Calculated properties

crystal & space group & method & remark & formation energy referenced to the Pm phases of HfZr2TiSi4 and NbZr2TiSi4 [meV/atom] \\
\hline
HfNbZr4Ti2Si8 & Pm & LAK & doubtful: it includes the strain energy of another functional's geometry & -4.751 \\